Computed values

[HISS] Ni3Sn-type Ti3In, tantalum substitutional on titanium (Ta_{Ti}), 1 out of 18: mean density of states in a window of roughly ±0.4 eV centred on EF = 0.593 states/eV per atom
[optB88-vdW] Mg6ZnAl (P3m1, #156), neutral zinc-on-magnesium antisite defect (Zn_{Mg}) (site 2 of 2), periodic cell with 72 atoms: mean density of states in a window of roughly ±0.4 eV centred on EF = 0.370 states/eV per atom
[MVS] CeYAg4In2 (P4/mmm, #123): mean density of states in a window of roughly ±0.4 eV centred on EF = 0.507 states/eV per atom, spin polarization ratio near the Fermi energy = 29.27 %, highest spin magnetic moment among all atomic sites = 1.037 μ_B
[TM] LaTa2Ir2 (I4/mmm): mean density of states in a window of roughly ±0.4 eV centred on EF = 0.616 states/eV per atom